First-principles data

| formula | symmetry | case | functional | remark | result |
|---|---|---|---|---|---|
| α-indium iodate | - | - | r²SCAN | without LO-TO splitting | highest zone-center phonon 841 cm-1 |
| La<sub>2</sub>CoGeO<sub>6</sub> | P2<sub>1</sub>/c | absolute temperature 300 K | r²SCAN+U | - | frequency below which heat is carried (50%) 52 cm-1; frequency below which heat is carried (90%) 219 cm-1 |